{"formula": "cubic titanium(III) nitride", "sg": "#225", "case": "one C atom captured by the N monovacancy", "xc": "PBEsol on rescaled r2SCAN geometries", "remark": "not checked against measurements", "log10 of the vacancy concentration per host atom required to trap 50% of the C at 100 °C": -90.4, "log10 of the vacancy concentration per host atom required to trap 50% of the C at 400 °C": -49.8, "log10 of the vacancy concentration per host atom required to trap 50% of the C at 800 °C": -31.0}